Calculated properties

When aluminum-site phosphorus in aluminium nitride (spin-polarized, total moment 1 μB at charge state +1 and 0 μB at charge state 0, not the lowest-energy structure but a metastable one at charge state +1) is calculated with DFT-r2SCAN (remark: one charge is never the lowest (negative U); such values missed their lab check), the emission FWHM at 0 K for hole capture in charge state 0 is 0.56 eV.

When the carbon–vacancy complex (C_{O}–V_{O}) in monoclinic hafnium(IV) oxide (space group P21/c) (first O site 4-coordinate by Hf, mean 2.20 Å, second O site 3-coordinate by Hf, mean 2.08 Å, spin-only moments 1 μB (charge +3) and 0 μB (charge +2), charge +3 in a higher-lying local minimum) is calculated with DFT-HSE06 (remark: it has rearranged away from the named sites; one charge is never the lowest (negative U); such values missed their lab check), the 0 K emission peak width (FWHM) for capture of a CBM electron by the +3 charge state is 0.47 eV.

When platinum in an interstitial position in sapphire (aluminum(III) oxide) (μ_tot(q = +3) = 1 μB, μ_tot(q = +2) = 0 μB) is calculated with HISS (remark: the same atoms are lower as another defect; such values missed their lab check), the 0 K emission peak width (FWHM) for capture of a CBM electron by the +3 charge state is 0.81 eV and the emission FWHM at 0 K for hole capture in charge state +2 is 0.74 eV.